DFT results

## an SnS-type monolayer of GeSe, at +4% strain along the zigzag axis with the other axis held, relaxed from a polar start
PBEsol with spin-orbit coupling results
remark: not checked against measurements; another form is lower than the polar one
VBM energy at 0.75 of the way from Γ to Y, with the vacuum level above the slab set to zero: -4.707 eV
conduction band minimum relative to the vacuum above (at 0.80 of the way from Γ to X): -3.716 eV

## isolated Ne⁰–P⁰ atom pair, collision treated classically, repulsive wall only, lowest state found, as a function of relative translational energy
scalar-relativistic ωB97M-V results
remark: not checked against measurements
MTCS at 100 eV: 2.21 Å²
MTCS at 300 eV: 1.29 Å²
MTCS at 1000 eV: 0.547 Å²
MTCS at 3000 eV: 0.217 Å²

## gas-phase dissociative ionization e⁻ + W(CO)4(SMe2) → W(CO)3(SMe2) + CO⁺ + 2 e⁻
r2SCAN-D4//ωB97X-D3(BJ) results
remark: not checked against measurements
thermochemical onset at 0 K: 16.01 eV

## low-density amorphous InGaZnO4 (5.53 g/cm³), Zn atom (bonded to 4 O; 2.36 Å from the defect) at interstitial H (charge +1; as a hydroxyl; nearest metals Zn at 2.4 Å, Zn at 2.4 Å, Zn at 2.4 Å, Ga at 2.4 Å and In at 2.7 Å)
LAK on r2SCAN geometries results
remark: such values missed their lab check; a learned potential made the glass
nuclear quadrupole coupling constant C_Q of ⁶⁷Zn: 23.5 MHz